Simulation summary

Al₅Fe in I4/mcm, neutral vacancy on the Al sublattice (2-fold site), 24-site supercell, μ_Al at the Al-rich limit by GGA-PBEsol → formation energy E_f 2.1 eV
TaW4Mo in P21/m, neutral W-on-Mo antisite, 24-atom cell, from the pure elements by HSE06 (remark: doubtful: it includes the strain energy of another functional's geometry) → formation energy E_f 0.1 eV
AlHf₃Ru₄ in R3̄m, neutral Al antisite on the Hf site (14-fold site), 32-atom cell, chemical potentials of the pure elements by rMS-RPBEl (remark: doubtful: it includes the strain energy of another functional's geometry) → formation energy E_f 0.6 eV
MnSb₄Se₇ in C2/m, neutral vacancy on the Sb sublattice (6-fold site), 36-atom cell, chemical potentials of the pure elements by BEEF-vdW (remark: not the ground state; doubtful: it includes the strain energy of another functional's geometry) → formation energy E_f 1.5 eV
L21 AlCu₂Sc, neutral Cu antisite on the Al site, 32-atom cell, chemical potentials of the pure elements by r²SCAN → formation energy E_f 1.4 eV
Al₂InN₆Sc₃ in Pmmm, neutral N self-interstitial, 48-atom cell, chemical potentials of the pure elements by r²SCAN → formation energy E_f 2.5 eV
Al₃NbTi₂ in Cmmm, neutral Al antisite on the Nb site, 36-atom cell, chemical potentials of the pure elements by PET-OMAD-S (machine-learned potential) → formation energy E_f 0.0 eV
1T-PtSe2 in P-3m1, neutral Pt interstitial, 27-atom cell, Se-rich by r2SCAN+D3(BJ) → formation energy E_f 3.2 eV